With r2SCAN+rVV10, against HSE06's band edges, we obtain for Be on Al's site in SrAl2Se4 in Cccm a dopant acceptor level above the VBM of 1.00 eV and a deepest defect transition level, from the nearer of the VBM and CBM of 1.00 eV.